orthorhombic Bi2VO5 [Cmc21, no. 36] was studied in PBE+U, where its magnetic moment equals 0.00 μB/atom.
Within HSE06, tetragonal ZrVCN [P4/mmm, no. 123] (lattice fixed to that of ZrNbCN) (remark: doubtful) is found to have a magnetic moment of 0.39 μB/atom.